cubic indium arsenide (F-43m, #216), tungsten substituting for indium (W_In), q = +1, S = 2/2, without phonon–carrier scattering, n_def = 1×10²⁰ cm⁻³ / r2SCAN + T-matrix and Boltzmann transport (remark: this method missed its lab check on dopants that give free carriers; the defect's scattering is probably a little low; leaves out scattering by the defect's spin or reorientation; the host's gap nearly or wholly closes in this functional) / lattice thermal conductivity κL at 300 K including only the force-constant perturbation of the defect: 18.5 W/m·K